PBEsol+DMFT predicts that trigonal Ti6O (P-31m, #162) (under uniaxial strain of +3.6% in the [0001] direction, other dimensions fixed) has a largest lasting moment of a d shell in the paramagnet of 0.136 μB, a largest instantaneous moment of a d shell of 1.655 μB and a mass enhancement of the quasiparticles of 1.269.
HSE06 hybrid DFT gives zinc-blende CdS (F-43m) (-1% uniaxial strain along [110]) a theoretical band gap of 1.87 eV. As measured, unstrained CdS (β, zincblende, F-43m) has a band gap of 2.5 eV.
HSE06 hybrid DFT predicts that orthorhombic Li2GeSe3 (Imm2, #44) (biaxially strained by +2% in the (001) plane) (remark: without LO-TO splitting) has a highest zone-center phonon frequency of 353 cm-1.
HSE06 hybrid DFT predicts that tetragonal lanthanum orthotantalate (I41/a, #88) (biaxially strained by +1.2% in the (001) plane) has a lattice constant a of 5.468 Å, a lattice constant c of 11.49 Å, a density of 7.422 g/cm³, a mean distance to the nearest neighbour of 1.974 Å, a shortest distance from Ta to its first shell of neighbours of 1.868 Å and a longest distance from Ta to its first shell of neighbours of 1.868 Å.